At the HSE06 level, ordered Zr0.5Ti0.5Ni3 (Cmmm, No. 65) shows a DOS near E_F (about ±0.2 eV) of 0.355 states/eV per atom. According to HSE06, CuGa3As2Te2 (P-4m2, No. 115) ((110) biaxial strain, ε = -0.5%) has a computed bandgap energy of 0.96 eV. At the optB88-vdW level, ordered Zr0.5Ti0.5Te2 (P2/m, No. 10) (remark: doubtful) shows a DOS near E_F (about ±0.2 eV) of 0.375 states/eV per atom. According to HISS+SOC, ordered Mo0.75W0.25O3 (P1, No. 1) ((001) biaxial strain, ε = +1.5%) has a mean atomic volume of 13.6 Å³/atom.